FeCo3B4 (Pm, #6); r2SCAN; ΔEf -0.26 eV per atom
Ca2PtCuAs2 (P-6m2), (11-23) surface; r2SCAN; work function 3.82 eV
B7N5 (C2/m, #12); r2SCAN; modulus of rigidity 74 GPa; Young's modulus E 177 GPa
Ta4PtZn2 (20-21) surface (P6/mmm, #191); r2SCAN; surface energy σ 2.49 J/m2